Simulation summary

compound & symmetry & system & functional & theoretical bandgap [eV] \\
\hline
tetragonal SrRhZn(100) surface & P4/nmm, No. 129 & slab thickness = 4.5 Å & GGA-PBEsol & 0.00 \\
tetragonal RhPdZnAl(110) surface & P4mm, No. 99 & slab thickness = 4.3 Å & HSE12s & 0.00 \\